{"compound": "bare β-Ga2O3(010)", "system": "surface Ga atom (bonded to H and 3 O; 0.2 Å above the adsorbate-free surface's top heavy atom) beside reacted SiH3(NiPr2) (split into C6H16NSi (on Ga and O) and H (on Ga)), coverage 0.73 per nm²", "method": "r2SCAN ΔSCF on r2SCAN+rVV10 geometries", "remark": "its lab check passed, but had no case like this; the surface is metastable, as it has a lower form; other products may be lower", "ΔEB(Ga 2p3/2) relative to the substrate line [eV]": -0.18, "Ga 2p3/2 initial-state shift vs. the substrate line [eV]": -0.04, "final-state relaxation term in BE(Ga 2p3/2) − BE(substrate Ga 2p3/2) [eV]": -0.14}